Simulation summary

According to r2SCAN, Sc12RhIn3 in P4/mmm has a main component Vzz of the EFG tensor at Rh of 11.3 ×10²¹ V/m² and an electric field gradient asymmetry η at the rhodium nucleus of 0.00.
At the r2SCAN level, orthorhombic Al1 Mg1 Y1 in Imma, no. 74 shows a main component Vzz of the EFG tensor at Y of 3.65 ×10²¹ V/m², an electric field gradient asymmetry η at the yttrium nucleus of 0.74, a main component Vzz of the EFG tensor at Mg of 0.32 ×10²¹ V/m², an electric field gradient asymmetry η at the magnesium nucleus of 0.37, an abs(CQ) for Mg of 1.55 MHz and a max. NQR freq. (Mg) of 0.454 MHz.
At the r2SCAN level, rhombohedral Ga4 Ir1 Pd3 in R3, no. 146 shows a main component Vzz of the EFG tensor at Pd of 3.82 ×10²¹ V/m², an electric field gradient asymmetry η at the palladium nucleus of 0.35, an abs(CQ) for Pd of 61.0 MHz and a max. NQR freq. (Pd) of 17.9 MHz.
According to r2SCAN+rVV10, monoclinic Bi1 Br4 Li1 in C2/m, no. 12 has a main component Vzz of the EFG tensor at Li of 0.067 ×10²¹ V/m², an electric field gradient asymmetry η at the lithium nucleus of 0.35, an abs(CQ) for Li of 0.065 MHz, a max. NQR freq. (Li) of 0.033 MHz, a main component Vzz of the EFG tensor at Bi of -27.3 ×10²¹ V/m² and an electric field gradient asymmetry η at the bismuth nucleus of 0.15.
At the r2SCAN level, orthorhombic Mn1 Mo1 Zr1 in Imma, no. 74 shows a main component Vzz of the EFG tensor at Zr of -1.80 ×10²¹ V/m², an electric field gradient asymmetry η at the zirconium nucleus of 0.13, an abs(CQ) for Zr of 7.67 MHz, a max. NQR freq. (Zr) of 2.29 MHz, a main component Vzz of the EFG tensor at Mo of 8.26 ×10²¹ V/m² and an electric field gradient asymmetry η at the molybdenum nucleus of 0.16.
According to r2SCAN+rVV10, monoclinic As6 Sc2 Sr3 U1 in C2/m, no. 12 has a main component Vzz of the EFG tensor at Sc of 0.24 ×10²¹ V/m², an electric field gradient asymmetry η at the scandium nucleus of 0.10, an abs(CQ) for Sc of 1.29 MHz and a max. NQR freq. (Sc) of 0.276 MHz.
According to r2SCAN+rVV10, monoclinic Ba1 Br5 La1 in C2/c, no. 15 has a main component Vzz of the EFG tensor at Ba of 4.43 ×10²¹ V/m², an electric field gradient asymmetry η at the barium nucleus of 0.04, an abs(CQ) for Ba of 25.3 MHz, a max. NQR freq. (Ba) of 12.6 MHz, a main component Vzz of the EFG tensor at La of 7.05 ×10²¹ V/m² and an electric field gradient asymmetry η at the lanthanum nucleus of 0.48.
According to r2SCAN, trigonal Ba2 Ga2 Sr1 in P-3m1, no. 164 has a main component Vzz of the EFG tensor at Ba of -4.24 ×10²¹ V/m², an electric field gradient asymmetry η at the barium nucleus of 0.00, an abs(CQ) for Ba of 24.2 MHz, a max. NQR freq. (Ba) of 12.1 MHz, a main component Vzz of the EFG tensor at Sr of 7.40 ×10²¹ V/m² and an electric field gradient asymmetry η at the strontium nucleus of 0.00.
At the r2SCAN+U level, orthorhombic Ag1 Ca2 Co1 F8 in Cmmm, no. 65 shows a main component Vzz of the EFG tensor at Ag of 4.60 ×10²¹ V/m², an electric field gradient asymmetry η at the silver nucleus of 0.41, a main component Vzz of the EFG tensor at Ca of 2.12 ×10²¹ V/m², an electric field gradient asymmetry η at the calcium nucleus of 0.53, an abs(CQ) for Ca of 2.09 MHz and a max. NQR freq. (Ca) of 0.435 MHz.
According to r2SCAN+U, monoclinic Cl2 I4 Np1 Rb2 in C2/m, no. 12 has a main component Vzz of the EFG tensor at Rb of -1.12 ×10²¹ V/m², an electric field gradient asymmetry η at the rubidium nucleus of 0.62, an abs(CQ) for Rb of 3.63 MHz, a max. NQR freq. (Rb) of 1.93 MHz, a main component Vzz of the EFG tensor at I of 17.4 ×10²¹ V/m² and an electric field gradient asymmetry η at the iodine nucleus of 0.45.
According to r2SCAN, L11 PdAg in R-3m has a main component Vzz of the EFG tensor at Pd of -0.96 ×10²¹ V/m², an electric field gradient asymmetry η at the palladium nucleus of 0.00, an abs(CQ) for Pd of 15.3 MHz, a max. NQR freq. (Pd) of 4.59 MHz, a main component Vzz of the EFG tensor at Ag of -3.26 ×10²¹ V/m² and an electric field gradient asymmetry η at the silver nucleus of 0.00.
At the r2SCAN level, Zr2WB6 in P6/mmm shows a main component Vzz of the EFG tensor at B of -0.45 ×10²¹ V/m², an electric field gradient asymmetry η at the boron nucleus of 0.08, an abs(CQ) for B of 0.446 MHz and a max. NQR freq. (B) of 0.223 MHz.